Simulation summary

compound & space group & case & theory & remark & γ_surf [J/m²] \\
\hline
Cu1 Ru2 Ti1(110) & P4/mmm & 8.7 Å slab & r²SCAN & doubtful: it includes the strain energy of another functional's geometry & 2.07 \\
Ga1 Sb1(110) & - & 13.0 Å slab & PET-OMat-S (machine-learned potential) & - & 0.44 \\